First-principles data

[LDA] MnFePd3Ni3 [P4mm], Ag substituting for Mn, 1 in 4 (remark: doubtful: it includes the strain energy of another functional's geometry): ΔE_sub = 0.3 eV
[LDA] ordered TaW₀.₅Mo₀.₅S₄ [Imm2], Br(S) (site 4 of 4), 1/16 substitution (remark: doubtful: it includes the strain energy of another functional's geometry): ΔE_sub = 0.8 eV